{"compound": "ZrGe2Si3N8", "space_group": "Cc, monoclinic", "system": "neutral silicon on the germanium site (SiGe) (site 1 of 2), 28-atom supercell, elemental reference states", "method": "GGA-PBEsol", "formation energy [eV]": -2.15}